Computed values

We ran HISS on sodium substituting for antimony (3-fold site) in stibnite S3Sb2 (1/16 substitution) and found that its calculated widest gap near the Fermi level is 1.669 eV and its calculated gap between filled and empty levels is 0.019 eV. Measurements on undoped S3Sb2 (Pnma) find a band gap of 1.78 eV (298 K, direct).
We ran DD-r2SCANH on silver substituting for strontium (4-fold site) in strontium hafnium oxide (SrHfO3) in #63 (1/8 substitution) and found that its calculated widest gap near the Fermi level is 4.233 eV, its calculated gap between filled and empty levels is 2.441 eV, its net spin moment of the cell is 1 μB and its largest spin moment on one atom is 0.396 μB. Measurements on undoped SrHfO3 (cubic perovskite, Pm-3m) find a band gap of 6.1 eV.
We ran PBE0 on bromine substituting for fluorine in Cl2FFeK in #123 (1/6 substitution) (remark: doubtful) and found that its calculated widest gap near the Fermi level is 4.534 eV.
When As substituting for P (site 7 of 7) in In4Ga3P7 in R3m (1 in 21) is calculated with HSE06 hybrid DFT, the calculated widest gap near the Fermi level is 1.344 eV and the calculated gap between filled and empty levels is 1.344 eV.